Compound & Symmetry & Case & Method & Remark & Result \\
\hline
ZnInGaO$_{4}$ & R3m & substitutional cadmium on the gallium site (Cd$_\text{Ga}$) & DD-RSH-CAM & - & r$_{min}$(Cd–O), charge state q = +1 2.04 Å; cadmium displacement from the lattice site in the +1 charge state 0.51 Å; r$_{min}$(Cd–O), charge state q = 0 2.10 Å; cadmium displacement from the lattice site in the 0 charge state 0.08 Å; r$_{min}$(Cd–O), charge state q = -1 2.15 Å; cadmium displacement from the lattice site in the -1 charge state 0.04 Å \\
alpha-quartz SiO2 & P3221 & Pd on Si's site, net spin 1 μB at charge -1 and 0 μB at charge -2, in a metastable form at charge -2 & HSE06 & a lower electronic state was found; one vibration describes it poorly; a lower state was found; such values missed their lab check & mean number of phonons emitted (Huang–Rhys factor) on relaxing in charge state -1 from the charge -2 geometry 63; ħΩ (charge -1, -1/-2 configuration coordinate) 15 meV; mean number of phonons emitted (Huang–Rhys factor) on relaxing in charge state -2 from the charge -1 geometry 49; ħΩ (charge -2, -1/-2 configuration coordinate) 21 meV; emission linewidth at 0 K for hole capture by the -2 charge state 0.53 eV \\